| compound | space group | case | functional | remark | E_f [eV atom⁻¹] |
|---|---|---|---|---|---|
| zirconium nickel silicide ZrNi2Si2 | I4/mmm, #139 | - | RPA@r²SCAN | - | -0.7 |
| cesium barium antimonide CsBaSb | P4/nmm, #129 | - | WC | doubtful: it includes the strain energy of another functional's geometry | -0.8 |
| Mn-Co compound Mn3Co | P-6m2, #187 | - | PBEsol | - | 0.0 |
| tantalum niobium sulfide TaNbS4 | R3m, #160 | 1 + 1 superlattice | SG4 | doubtful: it includes the strain energy of another functional's geometry | -1.1 |